Computed values

Formula; Symmetry; Method; Remark; Hole mass (harmonic mean over directions) [m_e]; measured
Li4La3SbO8; I4mm, tetragonal; r2SCAN; -; 0.195; -
InTe; R-3m, rhombohedral; optB86b-vdW; doubtful: the gap is so narrow that the bands may be inverted; 0.082; InTe (tetragonal, I4/mcm): hole mass 0.26 m_e
Cu2CdSiTe4; Fmm2; r2SCAN; -; 0.195; -
KAlS2; C2/c, monoclinic; MS-PBEl; -; 2.507; -
CdSbO2Cl; P21/m, monoclinic; rev-vdW-DF2; -; 1.146; -
AlGaSiO5; Cmc21, orthorhombic; r2SCAN; doubtful: two programs disagree under PBEsol; 1.911; -
Cs2NH5; Cm, monoclinic; TASK; -; 1.605; -
BPSe4; I-4, tetragonal; WC; -; 0.429; -